DFT results

Calculations on monolayer NbOBr₂ (NbOI₂ type) (at -1% biaxial strain, relaxed from a polar start) with PBEsol (remark: not checked against measurements) yield a M–O chain-axis lattice parameter of 3.825 Å, a periodicity along the halogen-bridged axis of 6.896 Å, a geometric thickness (between the outermost planes of atomic centers) of 4.18 Å, a ΔdM–M, long minus short metal–metal distance across the halogen bridges of 0.941 Å, a 2D electric polarization in the plane of the sheet of 64 pC/m and an effective charge per metal atom averaged over the polar displacement of 10.7 e. Calculations on an NbOI2-type monolayer of TiOI2 (relaxed from a polar start) with PBEsol (remark: not checked against measurements) yield a M–O chain-axis lattice parameter of 3.770 Å and a periodicity along the halogen-bridged axis of 7.740 Å.